TiS₂I₂ (space group C2/m, #12), two-dimensional crystal, 3 layers | HSE06+D3 | calculated band gap Eg 1.71 eV
LaIr₄Ge₆ (space group I-42m, #121), (001) face, 8.9 Å film | MVS | calculated band gap Eg 0.00 eV
Sc₂Pt₂Ga, thin (100)-oriented layer, about 8 Å thick (on the ordered crystal's own axes), with In for the outermost Ga | HSE12s+SOC | calculated band gap Eg 0.00 eV
ScBiO3 (space group P21/c), (001) surface, 11.3 Å film | hybrid DFT (HSE06) | calculated band gap Eg 4.14 eV
ScCuOS (space group P4/nmm, #129), (100) face, 3.6 Å film | HISS | calculated band gap Eg 2.83 eV
Cs2Tl3Cl5 (space group C2/m) | DFT (PBEsol) | calculated band gap Eg 2.87 eV
V5Cr3 (space group P4/mmm) | hybrid DFT (HSE06) | calculated band gap Eg 0.00 eV
In₆GaBi₂ (space group C2/m, #12), (001) face, 7.9 Å film | HISS | calculated band gap Eg 0.00 eV
elemental rubidium, thin (001)-oriented layer, about 11 Å thick, with Na for the outermost Rb | hybrid DFT (HSE06) | calculated band gap Eg 0.00 eV
NbRhAl2 (space group P4/mmm), (110) surface, 6.2 Å film | hybrid DFT (HSE06) | calculated band gap Eg 0.00 eV
Ca₅MgTeS₅ (space group Cm, #8) | hybrid DFT (HSE06) | calculated band gap Eg 3.07 eV
CsRh₂As₂ (space group I4/mmm, #139), (101) face, 3.8 Å film | TM | calculated band gap Eg 0.00 eV
BaCaBiBr (space group R-3m) | DFT (r2SCAN) | calculated band gap Eg 2.20 eV
Co₂PdNi (space group P-6m2, #187), (11-20) face, 5.1 Å film | HISS | calculated band gap Eg 0.00 eV
Cs₃Cl₂Br (space group P-3m1, #164), (11-20) face, 12.4 Å film | HISS | calculated band gap Eg 5.41 eV
V₄N₃ (space group I4/mmm, #139), (100) face, 6.1 Å film | DFT (r2SCAN) | calculated band gap Eg 0.00 eV